CNNb$_{2}$ (100) surface (Imm2), 6.0 Å film
functional: PET-OMAD-S (machine-learned potential)
specific surface energy: 2.79 J/m2